Calculated properties

Task: estimate the r²SCAN result for AlAs in F-43m (under a constant hydrostatic pressure of 4 GPa, in tension along [100], other stresses relaxed, stress and strain counted from the hydrostatic state) (remark: past the first instability in r2SCAN).
Answer: tensile Cauchy stress σ at a strain of 27.5% 28.1 GPa, tensile Cauchy stress σ at a strain of 30% 29.2 GPa, tensile Cauchy stress σ at a strain of 32.5% 29.6 GPa and tensile Cauchy stress σ at a strain of 35% 28.9 GPa

Q: What does harmonic transition-state theory on RPBE//rev-vdW-DF2 give for the formation of CH2CH2I* and H* from CH3CH2I* on the Mo(110) slab with EtCp preadsorbed at a surface density of 2.3 nm⁻² (surface cell area 1.75 nm²) (remark: the path may rise further; only an estimate, as no saddle converged; may be too fast, as any rise to the separated fragments isn't counted; a reactant or product has no intact minimum; further bonds break past the saddle; the reactant is unbound in this method, so this means little)?
A: The log10 of the rate constant of the forward reaction in s⁻¹ at 200 °C is 6.7, the log10 of the rate constant of the forward reaction in s⁻¹ at 300 °C is 7.6 and the log10 of the rate constant of the forward reaction in s⁻¹ at 400 °C is 8.3.

Task: estimate the r2SCAN+rVV10//rev-vdW-DF2 result for SiF4(ads) → SiF3(ads) + F(ads) on tetragonal WSi2(112) (Si termination, F precoverage 9.6 nm⁻²) (surface cell area 1.24 nm²) (remark: the same calculation in rev-vdW-DF2 missed its lab check on clean surfaces' barriers; the surface itself rearranges; may include a further rebuilding of the surface).
Answer: barrier height from the adsorbed reactant to the transition state 2.33 eV, apparent activation barrier, referenced to the gas-phase reactant 1.95 eV and TS energy shift, covered minus clean surface, gas-referenced 1.26 eV

Task: estimate the G0W0@ωB97X-D3(BJ)//ωB97X-D3(BJ) result for gaseous Al(acac)2 (name: bis(acetylacetonato)aluminium) (remark: not checked against measurements).
Answer: binding energy of occupied level 37 counted down from the HOMO, degenerate levels counted once 21.7 eV, binding energy of occupied level 38 counted down from the HOMO, degenerate levels counted once 23.0 eV, binding energy of occupied level 39 counted down from the HOMO, degenerate levels counted once 23.5 eV, binding energy of occupied level 40 counted down from the HOMO, degenerate levels counted once 23.8 eV, binding energy of occupied level 41 counted down from the HOMO, degenerate levels counted once 24.9 eV and binding energy of occupied level 42 counted down from the HOMO, degenerate levels counted once 25.7 eV

Q: What does optB88-vdW//rev-vdW-DF2 give for the surface reaction HCOOH_ads → HCO_ads + OH_ads on Ru(0001) with an O precoverage of 5.9 × 10¹⁴ atoms/cm² (surface cell area 1.02 nm²) (remark: the same calculation in rev-vdW-DF2 missed its lab check on clean surfaces' barriers; the barrier may be too high, as the path starts above the reactants' lowest state; any barrier to entering the layer is left out)?
A: The apparent activation barrier, referenced to the gas-phase reactant is -0.18 eV.

Task: estimate the r²SCAN result for a Si atom occupying an Al lattice site paired with a Be atom occupying an Al lattice site in w-aluminium nitride (net charge 0 e).
Answer: net atomic charge from Bader analysis for one N atom 1.0 Å from the center of the defect -2.36 e, average partial charge from Bader analysis of 4 nitrogen atoms 2.4 Å away from the defect center -2.39 e, average partial charge from Bader analysis of 3 aluminum atoms 2.6 Å away from the defect center 2.40 e, average partial charge from Bader analysis of 2 nitrogen atoms 3.2 Å away from the defect center -2.39 e, net atomic charge from Bader analysis for one Al atom 3.4 Å from the center of the defect 2.40 e and average partial charge from Bader analysis of 2 aluminum atoms 4.0 Å away from the defect center 2.40 e

Task: estimate the rev-vdW-DF2//r2SCAN+rVV10 result for the etch step (*F)(*O)2(*OH)GaF2 → the surface without it + GaF3(g) (GaF3 leaving; once the site has reacted with 3 HF) on clean β-Ga2O3(010) surface (1.37 nm² surface cell) (remark: not checked against measurements; it's only for a move to another site; other bonds change too; the saddle may be that of another motion; the surface is metastable, as it has a lower form).
Answer: overall barrier height (greatest energy of any state above any preceding one, desorption steps included) 3.33 eV

Task: estimate the r2SCAN on r2SCAN+rVV10 geometries result for an Al atom (in a molecule with no bond to the surface; bonded to 3 H and N) of intact adsorbed AlH3(NMe3) on α-cristobalite SiO2(101) with 4.9 Q³ silanols/nm² (adsorbed at an areal density of 0.61/nm²).
Answer: Al Bader charge (ground state) 2.23 e, net Bader charge of the core-ionized aluminum atom, core-hole charge included 2.24 e and adsorbate's uptake of Bader electrons in response to core ionisation (overstates the charge transfer) 0.10

Task: estimate the LAK on r2SCAN geometries result for a Ga atom (bonded to 4 O; to 5 O without the defect; 2.37 Å from the defect) at an O vacancy holding one H (charge +1; as H on metal; the missing O was bonded to 2 In and 2 Ga; nearest metals Ga at 1.9 Å, Ga at 2.4 Å, In at 2.4 Å, In at 2.8 Å and In at 3.4 Å) in amorphous In-Ga-Zn oxide (In:Ga:Zn = 2:3:1) (remark: such values missed their lab check; a learned potential made the glass).
Answer: ⁷¹Ga quadrupole coupling C_Q (eQV_zz/h) 15.1 MHz

Q: What does LC-ωPBE-D3(BJ)/SMD//B3LYP-D4 give for Si–Si scission by aqueous N(CH3)4⁺/OH⁻ in SiH(SiH3)F-SiH3 (Si cluster model) (explicit solvation by 3 extra waters, 1 molar etchant in preassociated form, associative channel) (remark: this method missed its lab check)?
A: The complexation free energy at 25 °C (reactant complex minus separated reactants) is 31.7 kJ mol⁻¹, the Gibbs free energy change for forming the intermediate adduct from the separated reactants at 25 °C is -22.3 kJ mol⁻¹, the ΔG‡ measured from the separated reactants at 25 °C (TS2: Si–Si scission and H transfer) is 23.1 kJ mol⁻¹ and the ΔG(separated reactants → product complex) at 25 °C is -106.5 kJ mol⁻¹.

Task: estimate the PBEsol result for Ni diffusing along the Rh(111)/TiN(111) CSL interface (Ti termination) (lattices matched 16:13 by surface cells, in-plane rotation 13.9°, TiN lattice strained to fit by -0.4% and -0.4%) (remark: the same calculation in r2SCAN missed its lab check; an idealized interface; metastable, as the host can rebuild around the defect).
Answer: excess energy of the Ni_Rh–V_Rh defect complex over the most favorable Ni state there 1.60 eV

Task: estimate the non-spin-polarized r2SCAN+rVV10//rev-vdW-DF2 in VASP result for the reaction cyclo[C(O)CCCHCHCH]* → CCCHCHCHCO* on Ir(100) (remark: the same calculation in rev-vdW-DF2 missed its lab check; these minima needn't be the lowest).
Answer: Ea,fwd (from the adjacent pre-TS minimum) 0.780 eV and ETS − E(local minimum just after the TS) 0.374 eV

Task: estimate the detailed balance with unit sticking on optB88-vdW//rev-vdW-DF2 result for SiH2Cl2 adsorbed on Rh(100) (remark: the same calculation in rev-vdW-DF2 missed its lab check on binding energies; some starts fell apart, so it may be short-lived).
Answer: log10(k_des/s⁻¹) at 200 °C 8.9, log10(k_des/s⁻¹) at 300 °C 10.0 and log10(k_des/s⁻¹) at 400 °C 10.8

Q: What does HSE06 give for a regular Si-Si bond near the interface of SiO2 on Si(001) under 1.5% biaxial compression (1.5 Å inside Si, measured from interface 1, 1 O + 3 Si bonded) (remark: one site in one model)?
A: The shortest distance across the site, Si-Si (charge state 0) is 2.30 Å.

Q: What does DD-PBE0 on HSE06 geometries give for Sc on Hf's site in HfSiO4 in I41/amd (charge 0, spin 1/2, about C1 symmetry) (remark: a lower, rearranged state exists)?
A: The total hafnium spin population is -0.01 electrons, the total oxygen spin population is 1.03 electrons, the total scandium spin population is 0.00 electrons and the total silicon spin population is -0.01 electrons.

Q: What does HSE06 on r2SCAN geometries give for a Zn atom (bonded to 3 O and 1 H; to 4 O without the defect; 1.68 Å from the defect) at an O vacancy with one H 4.0 Å away (charge -1; as H on metal; the missing O was bonded to 4 Zn; the metals nearest to the vacant site are In at 1.9 Å, Zn at 2.0 Å, Zn at 2.0 Å, Zn at 2.0 Å and In at 3.2 Å) in a-InZnO (In:Zn = 1:5) (remark: such values missed their lab check; a learned potential made the glass; it may ionize in a larger cell; metals trap two of the electrons, and in HSE06 such forms are almost never as stable as charge +1)?
A: The nuclear quadrupole coupling constant C_Q of ⁶⁷Zn is 13.6 MHz.

Q: What does PBEsol give for the band of the Si-H stretch of SiH bonded to two Cl and Si (one mode per cell) at the reacting site after the step SiHCl3(g) → SiHCl2* + Cl* (at the two atoms of one dimer (bare Si and bare Si)) on otherwise Cl-covered Si(001)-2×1 (2.4 nm² cell) (remark: not checked against measurements; the product may have lower forms; rough, from few k-points)?
A: The infrared band strength per cell, summed over the two in-plane axes is 29 km/mol.

Task: estimate the r²SCAN result for vacancy-assisted Mn migration in titanium trialuminide in I4/mmm, tetragonal (Mn_Al + V_Al start, lowest-energy pair with Mn on the Ti site, rich limits from the elemental phases or spontaneous vacancy formation, competing phases ignored) (remark: this method missed its lab check; a lower, disordered structure isn't counted; an upper bound; diffusion in real samples may be far faster).
Answer: Ea for diffusion, equilibrium cv, Ti-rich 2.85 eV and Ea for diffusion, equilibrium cv, Al-rich 3.43 eV

Task: estimate the r²SCAN result for an O atom (bonded to 3 Ga; 2.46 Å from the defect) at interstitial H (charge -1; as a hydroxyl; nearest metals Ga at 2.4 Å, Ga at 2.6 Å, Ga at 2.8 Å, Ga at 2.9 Å and Ga at 3.1 Å) in amorphous Ga-Zn oxide (Ga:Zn = 2:1) (remark: such values missed their lab check; a learned potential made the glass; metals trap two of the electrons).
Answer: C_Q(¹⁷O) 4.15 MHz and electric field gradient asymmetry parameter 0.70

Q: What does DD-PBE0 on HSE06 geometries give for a Sc atom occupying a Zr lattice site paired with an Al atom occupying a Zr lattice site in monoclinic zirconium oxide in P2_1/c, monoclinic (charge -1, spin 1/2, about C1 symmetry, nucleus: O with 1 Al at 2.05 Å, 1 Zr at 2.31 Å and 1 Sc at 2.37 Å, with the most spin) (remark: this charge is never the stable one)?
A: The isotropic part of the ¹⁷O hyperfine tensor is -45.4 MHz, the ¹⁷O anisotropic HFCC A_aniso (A∥ = A_iso + 2A_aniso) is -129 MHz, the ¹⁷O quadrupolar coupling constant CQ is -14.8 MHz and the spin-up minus spin-down electron count in the atom's Voronoi cell is 0.888 electrons.

Q: What does DD-PBE0 on HSE06 geometries give for a La atom occupying a Hf lattice site paired with a C atom occupying an O lattice site in monoclinic hafnium dioxide (charge 0, spin 1/2, on the O site with 4 Hf at a mean 2.20 Å, about C1 symmetry, nucleus: O with 4 Hf at 2.20 to 2.22 Å, 2.7 Å from the atom with the most spin)?
A: The isotropic part of the ¹⁷O hyperfine tensor is -5.47 MHz, the ¹⁷O anisotropic HFCC A_aniso (A∥ = A_iso + 2A_aniso) is -2.34 MHz, the ¹⁷O quadrupolar coupling constant CQ is 0.69 MHz and the spin-up minus spin-down electron count in the atom's Voronoi cell is 0.013 electrons.

Task: estimate the r²SCAN result for tetragonal P42/nmc Hf0.5Zr0.5O2 with Ba and Ta substituting 3.12% and 6.25% of the cations, respectively (zero external stress, random alloy modelled by one Zr15Hf14Ta2BaO64 SQS) (remark: not checked against measurements; the tetragonal cell is distorted, and is tetragonal only on average).
Answer: average ion-clamped dielectric constant ε∞ 4.85

Task: estimate the HSE06 result for a Ga atom occupying a P lattice site in zinc-blende indium(III) phosphide in F-43m, cubic (charge 0, spin 1, about C3v symmetry, nucleus: In with 4 P at 2.56 Å, 6.46 Å from the atom with the most spin, mean of 6 alike) (remark: the ground state is unsure; the isotropic part lacks core polarization).
Answer: ¹¹⁵In hyperfine A-tensor eigenvalue with the smallest absolute value 15.3 MHz, principal ¹¹⁵In hyperfine coupling constant of intermediate magnitude 15.9 MHz and largest-magnitude principal value of the ¹¹⁵In hyperfine tensor 26.9 MHz

Q: What does HSE06 give for a Ru atom occupying a Ti lattice site in tetragonal strontium titanium oxide (net spin moment: 2 μB for charge 0, 1 μB for charge -1) (remark: depends on the cell's size; may include a distortion of the host itself; such values missed their lab check)?
A: The Franck–Condon shift dFC in charge state 0, from the geometry of charge state -1 is 0.82 eV, the Huang–Rhys factor for lattice relaxation after the charge-state change -1 → 0, evaluated in charge state 0 is 14, the effective vibrational energy ħΩ of the charge 0 state along the 0/-1 configuration coordinate is 47 meV, the Franck–Condon shift dFC in charge state -1, from the geometry of charge state 0 is 0.83 eV, the Huang–Rhys factor for lattice relaxation after the charge-state change 0 → -1, evaluated in charge state -1 is 14 and the effective vibrational energy ħΩ of the charge -1 state along the 0/-1 configuration coordinate is 49 meV.

Q: What does r²SCAN give for interstitial Ag near the interface of amorphous HfO2 on amorphous InGaZn4O7 (3.7 Å into the amorphous InGaZn4O7 from interface 2, bonded to 4 O at charge +5, bonded to 3 O + 3 Zn at charge +1) (remark: one site in one model; the glass itself may hold the carrier; includes a wider rearrangement of the stack; involves a charge at which the stack's own anions bond to each other; the defect moves or rebonds away from this site; its depth differs with its charge)?
A: The thermodynamic charge-state transition energy (+3/+1) measured from the valence band top of amorphous InGaZn4O7 is 0.17 eV.

Q: What does PBEsol on r2SCAN geometries give for rhodium interstitial in amorphous GeO2 (total charge -1, EF halfway between the band edges, sample mean over cells with the metal at each cell's lowest-energy site) (remark: not checked against measurements; a learned potential made the glass)?
A: The solution energy with respect to elemental bulk Rh is 3.59 eV and the solution energy referenced to the isolated Rh atom is -3.08 eV.

Q: What does r2SCAN on r2SCAN+rVV10 geometries give for a C atom (in a molecule with no bond to the surface; bonded to 3 H and C; one of 3 alike) of intact adsorbed (3-aminopropyl)triethoxysilane on hydroxylated (0001) surface of α-Al2O3 with a bridging OH density of 15.3 nm⁻² (adsorbed at an areal density of 0.73/nm²)?
A: The C Bader charge (ground state) is -0.01 e, the net Bader charge of the core-ionized carbon atom, core-hole charge included is -1.10 e, the adsorbate's uptake of Bader electrons in response to core ionisation (overstates the charge transfer) is 0.06 and the CLS_max − CLS_min for C 1s over like atoms (initial state) is 0.33 eV.

Task: estimate the r²SCAN result for a Zn vacancy paired with a Sc atom occupying a Zn lattice site in B4 zinc(II) oxide (in the lowest-energy configuration along its migration path) (remark: a rival form or path lies close; not checked against measurements).
Answer: P_min (q = -1, EF at VBM), lowest principal value of the elastic dipole tensor Pij (P > 0 for expansion) -5.7 eV, middle of the three eigenvalues of the elastic dipole P, charge state q = -1, Fermi level pinned at the VBM, P > 0 for expansion 2.6 eV and P_max(q = -1, EF = E_VBM), largest eigenvalue of the elastic dipole tensor (positive = expansion) 3.3 eV

Task: estimate the HSE06 result for a three-N-backbonded Ga dangling bond plus OH near the interface between SiO2 and the polar faces of GaN (in the GaN, 0.7 Å away from interface 1 with SiO2, gallium face (0001)) (remark: one site in one model; its depth differs with its charge; this method missed its lab check).
Answer: a_iso (17O, atom with the most spin, q = +1) -83.6 MHz

Task: estimate the r²SCAN result for an O atom (bonded to 1 In and 2 Ga; 3.03 Å from the defect) at an O vacancy holding two H (charge +2; as one H on metal and a hydroxyl; the missing O was bonded to 1 In, 1 Ga and 1 Zn; nearest metals Zn at 1.9 Å, Ga at 1.9 Å, In at 2.3 Å, Ga at 3.3 Å and In at 3.7 Å) in amorphous mixed oxide of indium, gallium and zinc in the atomic proportions 3:2:1 (remark: not checked against measurements; a learned potential made the glass; without the cell's charged background, about 0.2 eV higher per unit of positive charge; with the core hole its sign may differ).
Answer: initial-state O 1s core-level binding energy shift relative to the O average in the defect-free film 0.48 eV and ΔEB(O 1s, initial state) with respect to the same site in the defect-free cell 0.18 eV

Task: estimate the r2SCAN with half a core hole result for an O atom (of a hydroxyl; neighbours In at 2.13 Å (which has 6 O), In at 2.16 Å (6 O); H at 0.985 Å; 0.98 Å from the defect) at interstitial H (charge +1; as a hydroxyl; nearest metals In at 2.5 Å, In at 2.6 Å, In at 2.7 Å, In at 2.7 Å and Ga at 3.2 Å) in a-InGaO (In:Ga = 2:1) (spectral broadening 1 eV, measured ZnO peak used as the energy calibration standard) (remark: such values missed their lab check; a learned potential made the glass).
Answer: O K-edge onset energy (σ = 0.25 Mb) 533.08 eV, O K-edge XAS centroid (528–548 eV) 539.93 eV, oxygen K-edge absorption peak energy (1st of 2 peaks) 535.0 eV and energy of the 2nd of 2 peaks in the O K-edge XANES 540.1 eV

Q: What does HSE06 give for a Cu vacancy paired with a Cl atom occupying an O lattice site in cuprite dicopper oxide (charge-state-specific ground-state geometry) (remark: not checked against measurements)?
A: The formation energy change ΔE_form of the defect in charge state 0 for a -1.5% hydrostatic change in cell volume is 34 meV, the formation energy change ΔE_form of the defect in charge state 0 for a +1.5% hydrostatic change in cell volume is -62 meV, the strain-induced change in formation energy of the defect in charge state 0, most favourable orientation, (001) biaxial strain of -2% is 10 meV, the strain-induced change in formation energy of the defect in charge state 0, most favourable orientation, (001) biaxial strain of +2% is -27 meV, the change in defect formation energy at -1% strain under uniaxial stress along [110] for charge state 0, most favorable orientation is -1 meV and the change in defect formation energy at +1% strain under uniaxial stress along [110] for charge state 0, most favorable orientation is -7 meV.